{"formula": "InGaY4P6", "sg": "Cm", "xc": "MACE-MPA-0 (machine-learned potential)", "remark": "without LO-TO splitting", "highest zone-center phonon [cm⁻¹]": 323}
{"formula": "CaAu2GeS4", "sg": "I222, #23", "xc": "LDA", "remark": "doubtful: it relaxed to a cell whose proportions differ from the given one's by over 8%", "hole mass (harmonic mean over directions) [m_e]": 0.380}
{"formula": "chalcopyrite magnesium germanium phosphide", "xc": "PBEsol", "elastic constant C44 [GPa]": 44.75, "Poisson's ratio (Hill average)": 0.308, "longitudinal speed of sound in a polycrystal [km/s]": 6.024, "transverse speed of sound in a polycrystal [km/s]": 3.174, "elastic Debye temperature [K]": 377.6}
{"formula": "RbMgAsBr6", "sg": "P312, #149", "xc": "r2SCAN+SOC", "formation energy [eV per atom]": -1.34}
{"formula": "CaY2SnO6", "sg": "R3, #146", "case": "(10-10) plane strained biaxially by +4.5%, remaining dimensions unchanged", "xc": "B3PW91", "calculated band gap [eV]": 5.06}
{"formula": "Mg3CoMn6O16", "sg": "P3m1, #156", "xc": "HSE06", "remark": "not the ground state", "magnetic moment [μB per atom]": 0.81}
{"formula": "Ba2Pb2P2O", "sg": "I4/mmm, #139", "xc": "PBEsol", "bulk modulus [GPa]": 51}
{"formula": "ordered Si0.5Sn0.5", "sg": "Pmma, #51", "case": "(001) in-plane biaxial strain of +1.2%", "xc": "r2SCAN", "lattice constant a [Å]": 4.235, "lattice constant b [Å]": 4.310, "lattice constant c [Å]": 5.990, "density [g/cm³]": 4.459, "mean distance to the nearest neighbour [Å]": 2.535, "shortest distance from Si to its first shell of neighbours [Å]": 2.458}
{"formula": "TlVOBr3Cl", "sg": "P1, #1", "xc": "r2SCAN+rVV10", "remark": "doubtful", "electron effective mass [electron masses]": 1.21}
{"formula": "Rb2AlH5", "sg": "P4/mmm, #123", "xc": "PET-OMAD-S (machine-learned potential)", "remark": "without LO-TO splitting", "highest zone-center phonon [cm⁻¹]": 1459}
{"formula": "MgNiP", "sg": "P4/nmm", "xc": "PBEsol", "elastic constant C33 [GPa]": 200.5, "elastic constant C44 [GPa]": 62.52, "Poisson's ratio (Hill average)": 0.281, "longitudinal speed of sound in a polycrystal [km/s]": 6.512, "transverse speed of sound in a polycrystal [km/s]": 3.594, "elastic Debye temperature [K]": 496.1}
{"formula": "ordered AgGa0.5Al0.5O2", "sg": "Pmma, #51", "xc": "r2SCAN", "density [g/cm³]": 6.800, "mean distance to the nearest neighbour [Å]": 1.976, "lattice constant a [Å]": 12.34, "lattice constant b [Å]": 2.930, "lattice constant c [Å]": 5.086, "mean distance from the Ag site to its 2 nearest neighbours [Å]": 2.106}
{"formula": "InGa4Al2P7", "sg": "R3m, #160", "xc": "PBE0+SOC", "calculated smallest direct gap [eV]": 2.842}
{"formula": "BeMg3S4", "sg": "I-42m", "xc": "r2SCAN", "volume [Å³ per atom]": 20.4}
{"formula": "Y2ErAuZn2", "sg": "P-3m1", "xc": "PET-OMat-S (machine-learned potential)", "bulk modulus [GPa]": 68}
{"formula": "Ca2AlBiO6", "sg": "I4/m, #87", "xc": "SevenNet-0 (machine-learned potential)", "remark": "without LO-TO splitting", "highest zone-center phonon [cm⁻¹]": 667}